Computed values

Task: estimate the PBEsol result for InGaAs2 (R-3m).
Answer: lattice constant a 3.892 Å and lattice constant c 18.81 Å

Q: What does rev-vdW-DF2 give for Ba2SrPd9 (C2/m)?
A: The density of states within about 0.4 eV of the Fermi level is 0.690 states/eV per atom.

Task: estimate the HSE06 result for the neutral point defect V_Sc in ScAsS (P4/nmm) (supercell size: 48 atoms).
Answer: calculated gap between filled and empty levels 0.000 eV

Task: estimate the r2SCAN+SOC result for In2PAs (Pmn21) (remark: doubtful: it includes the strain energy of another functional's geometry).
Answer: formation energy -0.4 eV per atom

Task: estimate the HSE06 result for Mn3Co2Te6 (R-3).
Answer: net magnetic moment 1.4 μB per atom

Task: estimate the r²SCAN result for the point defect Ge_Pt in L12 TiPt3 (1 of 24 replaced).
Answer: lattice constant a 3.923 Å, mean distance from the doped site to its 12 nearest neighbours 2.780 Å and change in volume per atom 0.185 %

Q: What does WC give for a (1 0 1)-oriented FeRh2Al3 surface (P4/mmm) (8.3 Å thick layer) (remark: doubtful: it includes the strain energy of another functional's geometry)?
A: The surface energy is 2.8 J/m².

Q: What does MEAM (force field) give for a (10-10)-oriented Ca3Mg4 surface (P63/m) (8.1 Å thick layer)?
A: The surface energy is 0.5 J/m².

Q: What does r2SCAN+rVV10 give for hafnium tritelluride (P21/m)?
A: The density of states within about 0.4 eV of the Fermi level is 0.277 states/eV per atom.

Q: What does PET-OMat-S (machine-learned potential) give for the point defect Hf_Nb in Nb2IrRh (P4/mmm) (1 of 16 replaced)?
A: The substitution energy is -0.7 eV.

Q: What does r²SCAN give for the neutral point defect Fe_Si in TiFeSi (Pnma) (supercell size: 24 atoms)?
A: The mean outward shift of the defect site's first shell of neighbours is -0.070 Å and the largest shift of a host atom is 0.230 Å.

Q: What does r²SCAN give for Al4As3P (Pm-3m)?
A: The volume is 18 Å³ per atom.

Q: What does PBEsol give for a (0 1 0)-oriented Sc2MnFeCGe2 surface (Cm) (7.3 Å thick layer)?
A: The net magnetic moment is 0.4 μB per atom.

Task: estimate the HSE06@PBE result for a (001) film of KHgSe (≈7-Å-thick layer with the outermost K substituted by Rb, indices in the ordered crystal's lattice basis).
Answer: calculated band gap 1.5 eV

Q: What does PBEsol give for rubidium hafnium chloride (R-3)?
A: The calculated band gap is 4.1 eV.

Q: What does r²SCAN give for a (1 1 0)-oriented ScNi2Zn surface (P4/mmm) (6.6 Å thick layer)?
A: The surface energy is 1.4 J/m².

Q: What does PBEsol give for the point defect Ni_Pd in TiPt9Pd2 (P4/mmm) (1 of 4 replaced)?
A: The density of states within about 0.4 eV of the Fermi level is 1.147 states/eV per atom, the spin polarisation near the Fermi level is -5.62 %, the net spin moment of the cell is 0.907 μB and the largest spin moment on one atom is 0.612 μB.

Task: estimate the HSE06 result for the neutral point defect V_I (2-fold site) in Zr6CI12 (R-3) (supercell size: 38 atoms).
Answer: mean outward shift of the defect site's first shell of neighbours 0.023 Å and largest shift of a host atom 0.157 Å

Task: estimate the r²SCAN result for the point defect W_Sc in ScRhZn4 (F-43m) (1 of 4 replaced).
Answer: lattice constant a 6.984 Å, mean distance from the doped site to its 16 nearest neighbours 2.893 Å and change in volume per atom -0.978 %

Q: What does HSE06+D3 give for a sheet of WSTe (R3m) (1 layer)?
A: The calculated smallest direct gap is 2.154 eV.

Q: What does PBEsol give for a (0 1 0)-oriented MgCdZnSe3 surface (Imm2) (8.3 Å thick layer)?
A: The electron affinity is 4.0 eV.

Task: estimate the HSE06 result for the point defect Bi_Nb (6-fold site) in hexagonal perovskite Ba5Nb4O15 (1 of 4 replaced) (remark: doubtful: it includes the strain energy of another functional's geometry).
Answer: substitution energy 7.9 eV

Task: estimate the r2SCAN+rVV10 result for SiBiTe3 (P-31m).
Answer: volume 34 Å³ per atom

Q: What does SOGGA11 give for the neutral point defect V_O (next to 1 Nb and 2 Zr) in ZrNbNO3 (P21) (24-atom host supercell, chemical potentials taken from the elemental phases) (remark: doubtful: it includes the strain energy of another functional's geometry)?
A: The formation energy is 4.6 eV.

Task: estimate the PBEsol result for the point defect Pd_Li (3-fold site) in anticotunnite lithia (doped with 12.5% palladium).
Answer: mean distance from the doped site to its 3 nearest neighbours 2.240 Å and change in volume per atom 26.02 %

Task: estimate the rVV10 result for the neutral point defect In_Ga (next to 1 In and 3 S) in In3GaSe2S2 (Pm) (32-atom host supercell, chemical potentials taken from the elemental phases).
Answer: formation energy 0.1 eV

Q: What does r²SCAN give for the point defect Al_Fe in FeCo7 (Fm-3m) (1 of 4 replaced)?
A: The lattice constant a is 7.055 Å, the mean distance from the doped site to its 12 nearest neighbours is 2.516 Å and the change in volume per atom is 0.320 %.

Q: What does r2SCAN+SOC give for a (11-20)-oriented HfZr2 surface (P6/mmm) (9.9 Å thick layer)?
A: The surface energy is 1.9 J/m².

Task: estimate the HSE06 result for Rb5NaO2Te (P4/mmm).
Answer: calculated widest gap near the Fermi level 1.639 eV and calculated gap between filled and empty levels 1.639 eV

Task: estimate the r²SCAN result for the point defect Cd_Mg in MgLaCuGa2 (I-4m2) (1 of 5 replaced).
Answer: substitution energy 0.0 eV

Task: estimate the PET-OMat-S+D3(BJ) (machine-learned potential) result for Y4Zn2SnSiN8 (Cm).
Answer: highest zone-centre vibration of the computed cell 727.7 cm⁻¹

Task: estimate the rVV10 result for a sheet of HfZr3S8 (P2/m) (2 ML).
Answer: hole mass (harmonic mean over directions) 0.275 m_e